r2SCAN meta-GGA predicts that TlTi3 (space group I4/mmm) has an incompressibility of 107 GPa. HSE06 hybrid DFT predicts that Zn2MgP2 (space group P-4m2) has a calculated minimum direct band gap of 1.64 eV. AFQMC on cohesion (against r²SCAN) gives SrLi2SiS4 (space group I-42m) an auxiliary-field quantum Monte Carlo correction to the cohesive energy of 0.08 eV per atom. r²SCAN+rVV10 predicts that ZnCaSbH (space group P4/nmm) has a heat of formation of -0.60 eV per atom.